Within r²SCAN, SrFeVF7 in C2 is found to have a net magnetic moment μ of 0.00 μ_B/atom.
intermetallic Ca4Co3Ir3Pb2 in R-3m was studied in vdW-DF, where its net magnetic moment μ equals 0.31 μ_B/atom.